Calculated properties

L12 GaPt₃ | PBEsol | density of states within about 0.2 eV of the Fermi energy 0.648 states/eV per atom | avg. Fermi velocity v_F 3.512 10⁵ m/s
Zr2InN2 (I4/mmm), at 2 GPa | WC | density of states within about 0.2 eV of the Fermi energy 0.509 states/eV per atom
BiSb₃Te₆, two-dimensional structure | PBEsol | computed bandgap 0.70 eV
GeO₈Si₂Zr (I4̄, tetragonal), -0.75% (001) biaxial strain | PBEsol | computed E_g (direct) 2.566 eV
CdFPPb (P6̄m2, hexagonal) | LDA | density of states within about 0.2 eV of the Fermi energy 0.281 states/eV per atom | avg. Fermi velocity v_F 6.513 10⁵ m/s
CHfPbSn (Pmm2, orthorhombic), cell parameters taken from PbVCSn | r²SCAN+rVV10 (remark: doubtful) | avg. Fermi velocity v_F 5.170 10⁵ m/s
Co-Fe compound CoFe (P2/c, monoclinic) | PET-OMat-S (machine-learned potential) | formation energy from the elements 0.00 eV atom⁻¹
AlAuSeTe (Pmm2, orthorhombic), at a pressure of 4 GPa | PBE+D3(BJ) | computed bandgap 0.00 eV
CInZr₂ MAX phase (P6₃/mmc, hexagonal), -1.5% (0001) biaxial strain | r²SCAN+rVV10 | density of states within about 0.2 eV of the Fermi energy 0.257 states/eV per atom
CaMg4Y (P-6m2), -0.8% biaxial strain in the (0001) plane | r²SCAN | density of states within about 0.4 eV of the Fermi energy 0.716 states/eV per atom
Au-Cu-Sn compound AuCu₂Sn (F4̄3m, cubic) | SevenNet-l3i5 (machine-learned potential) | formation energy from the elements 0.06 eV atom⁻¹
high tridymite (silica) | PBE | computed bandgap 5.37 eV [expt.: SiO2 (phase not stated): band gap = 8.8 eV (approximate value)]
HSe (P41212) | r²SCAN+D3(BJ) | electron band mass 0.89 m₀
Ga2AlSb3 (I-4m2), +2.25% shear strain between [110] and [001] | PBEsol (remark: doubtful: the gap is so narrow that the bands may be crossed or inverted) | computed E_g (direct) 0.020 eV
Ca-Zn compound CaZn₅ (P6/mmm, hexagonal) | PBE | density of states within about 0.2 eV of the Fermi energy 0.356 states/eV per atom
Ge7Si (P3m1) | SevenNet-0 (machine-learned potential) | lowest zone-center optical phonon frequency (negative if imaginary) 40.74 cm⁻¹